Computed values

O4Ra2Th (space group Pbam) by r²SCAN -> density-of-states mass of conduction electrons 0.50 mₑ, effective density of states for electrons at room temperature 9e+18 cm^-3, energy offset of the second conduction band from the first 0.68 eV, effective mass of a hole (m*_h) 4.7 mₑ, m_dh* 9.6 mₑ, N_v at room temperature 7.5e+20 cm^-3
CsInO4Si (space group Imm2) by r²SCAN -> density-of-states mass of conduction electrons 0.49 mₑ, effective density of states for electrons at room temperature 8.7e+18 cm^-3, energy offset of the second conduction band from the first 2.25 eV, effective mass of a hole (m*_h) 4.3 mₑ, m_dh* 5.0 mₑ, N_v at room temperature 2.8e+20 cm^-3